Simulation summary

Within HSE06, fluorine substituting for oxygen in amorphous InGaZnO4 (nearest neighbors of the original O atom: Ga (1.90 Å), Zn (2.13 Å), In (2.18 Å), In (2.25 Å)) (remark: a learned potential made the glass; not checked against measurements; one site in one model) is found to have an energy of reaction of ½F2 with the oxygen vacancy of charge 0 to give a filled site of charge +1 (Fermi level at the bottom of the conduction band, negative if energetically favourable) of -4.48 eV and an energy of reaction of ½F2 with the oxygen vacancy of charge +2 to give a filled site of charge +1 (Fermi level at the bottom of the conduction band, negative if energetically favourable) of -4.59 eV.

The reaction Hf(NMe2)4 → HfC8H24N4(H)* (in which the surface's O-H bond parts, with what it took from the surface in brackets; Hf(NMe2)4 = tetrakis(dimethylamido)hafnium) at a full inhibitor layer of butylphosphonic acid (bound by BuPO3H2 + OH* → PC4H10O3* + H2O; 3.3 per nm²) on amorphous HfO2 with 6.7 OH per 100 Å² of surface (in-plane cell area 1.19 nm², pressure of the gas 10 Pa) was studied in transition-state theory on HSE06-D3(BJ)//r2SCAN+rVV10 (remark: not checked against measurements; an unconfirmed saddle; one patch of a glass that a learned potential made; with estimated vibrations), where its log10 of the rate constant from the adsorbed state in s⁻¹ at 250 °C equals -2.9.

Within r2SCAN, off-center O on Si's site in WSi2 (I4/mmm) is found to have a relaxation volume V_rel calculated with a supercell of 225 lattice sites of 0.1 Å3, a shortest defect–Si distance of 1.73 Å, an off-centre displacement of the O defect atom from its site of 0.89 Å and a Q_Bader(O), defect atom of -1.43 e.

An F atom (in C4F6; bonded to C; F-C 1.31 Å; one of 2 alike) of reacted hexafluorobutadiene (inserted into a surface Si-O bond) on dried amorphous SiO2, with strained, exposed Si and 1.4 free OH per nm² (coverage 0.69 per nm²) was studied in HSE06 ΔSCF on r2SCAN+rVV10 geometries (remark: not checked against measurements; one small patch, and a learned potential made the glass; the surface is metastable, as it has a lower form; other products may be lower), where its F 1s XPS peak shift on the binding-energy scale (zero at F bonded to C in gas-phase C4F6, with its heavy neighbor 1.31 Å away) equals -0.63 eV.

The Cl–vacancy complex (Cl_O–V_O) in monoclinic ZrO2 (P21/c) (charge +3, on the O site with 3 Zr at 2.05 to 2.16 Å, atom: Cl with 4 Zr at 2.51 to 2.86 Å and 6 O at 2.64 to 3.11 Å, part of the defect) was studied in r2SCAN ΔSCF (remark: such values missed their lab check, which had only other elements), where its Cl 2p core-level binding energy shift relative to substitutional Cl on the O site in charge state +1 equals 0.73 eV, its Cl 2p initial-state CLS vs. Cl_O (q = +1) equals 0.77 eV and its final-state contribution to the Cl 2p core-level shift relative to Cl on the O site in charge state +1 equals -0.04 eV.

bond scission in CH3C* to give CH3* and C* on the RhSi(011) slab terminated by Si atoms (structure type MnP, bulk cell with b < a < c) was studied in optB88-vdW//rev-vdW-DF2 (remark: not checked against measurements), where its reaction energy E_rxn, non-interacting separate adsorbates equals 0.13 eV.

H/Si(111), coverage 1.3 H nm⁻², adsorbed on the clean 2×2 adatom/rest-atom reconstruction (1.53 nm² surface cell) was studied in r2SCAN+rVV10, where its avg. Bader partial charge prior to modification, surface Si binding 1 added H equals 0.35 e, its mean QTAIM (Bader) atomic charge of surface Si in the modified surface, 1 added H attached equals 0.77 e, its dbb(Si–Si), mean over intact back bonds, before modification, surface Si bonded to 1 added H equals 2.354 Å and its final mean length of surviving Si–Si back bonds at surface Si coordinated by 1 added H equals 2.335 Å.

Within RPBE//rev-vdW-DF2, SiICH3* dissociation into CH3* + SiI* on the silicon-terminated (210) surface of TiSi (b < c < a setting) (remark: not checked against measurements) is found to have a reaction energy E_rxn, non-interacting separate adsorbates of 0.92 eV.

Within transition-state theory on ωB97M-V//r2SCAN+rVV10, the reaction Cl* + SiMe3(NMe2) → NMe2* + SiMe3Cl (SiMe3(NMe2) = (dimethylamino)trimethylsilane) on β-Si3N4(0001) slab with surface densities of 6.0 nm⁻² for Cl and 6.0 nm⁻² for NH (in-plane cell area 1.50 nm², pressure of the gas 10 Pa) (remark: r2SCAN+rVV10 missed its lab check on sticking probabilities; the saddle covers only part of the step) is found to have an Arrhenius Ea of the reaction from the adsorbed state at 250 °C of 3.78 eV, a log10 of the rate constant from the adsorbed state in s⁻¹ at 250 °C of -28.5, a log10 of the reverse rate constant in s⁻¹ at 250 °C of -29.0 and a log10 γ (γ = reaction probability per collision) at 250 °C of -41.4.

Within harmonic transition-state theory on rev-vdW-DF2, the surface reaction BH3(ads) + F(ads) → BH2(ads) + HF(ads) on Mo(110) bearing 7.1 preadsorbed F per nm² (surface cell area 1.12 nm²) (remark: this method missed its lab check on clean surfaces' barriers; the layer rearranges into a higher form than its reference, and a lower one may exist) is found to have a log10 of the forward rate constant in site⁻¹ s⁻¹ at 200 °C and unit coverages of -0.6, a log10 of the forward rate constant in site⁻¹ s⁻¹ at 300 °C and unit coverages of 2.0 and a log10 of the forward rate constant in site⁻¹ s⁻¹ at 400 °C and unit coverages of 3.8.

An O atom (bonded to 1 In and 2 Ga; 3.75 Å from the defect) at an O vacancy (charge +2; the missing O was bonded to 1 In and 2 Ga; nearest metals Ga at 1.7 Å, Ga at 2.1 Å, In at 2.8 Å, Zn at 3.0 Å and Ga at 3.4 Å) in amorphous mixed oxide of indium, gallium and zinc in the atomic proportions 1:4:1 was studied in r2SCAN (remark: such values missed their lab check; a learned potential made the glass), where its C_Q (e²qQ/h) of ¹⁷O equals 5.27 MHz and its η (EFG) equals 0.61.

gaseous GeF(NH2)2⁻ (singlet, anion of: diamidofluorogermanium) was studied in ωB97X-D3(BJ), where its r(Ge-F) equals 1.885 Å, its distance from central Ge to ligand N equals 1.923 Å, its F–Ge–N angle equals 96 ° and its N–Ge–N angle equals 94 °.

the reaction MeCpH* → (MeCp)* + H* on Rh(211) (MeCpH: 1-methylcyclopentadiene) was studied in r2SCAN+rVV10//rev-vdW-DF2 (remark: the same calculation in rev-vdW-DF2 missed its lab check; the slab's lower magnetic state isn't used), where its forward activation barrier from the adsorbed reactant equals 0.60 eV and its apparent activation barrier, referenced to the gas-phase reactant equals -2.65 eV.

Within PBEsol on rescaled r2SCAN geometries, a suspended (111)-oriented film, 1.83 nm in thickness, of W (Im-3m) (20-layer slab at 300 K, current in the [1-21] direction) (remark: not checked against measurements) is found to have a width-normalised ballistic conductance for a chemical potential shift of -0.2 eV of 11.4 G₀/nm, a width-normalised ballistic conductance for a chemical potential shift of -0.1 eV of 10.7 G₀/nm, a width-normalised ballistic conductance for a chemical potential shift of +0.1 eV of 8.22 G₀/nm and a width-normalised ballistic conductance for a chemical potential shift of +0.2 eV of 7.98 G₀/nm.

the loss of OH from MoCl2(OH) to give MoCl2 in the gas phase was studied in B2GP-PLYP-D3(BJ)//ωB97X-D3(BJ) (remark: not checked against measurements), where its 0 K bond dissociation energy equals 4.32 eV.

Within r2SCAN, glide on (001) with slip vector 1/2[110] in AlP (F-43m) (interplanar spacing 1.37 Å at the slip plane) is found to have a Burgers vector magnitude of the slip of 3.874 Å.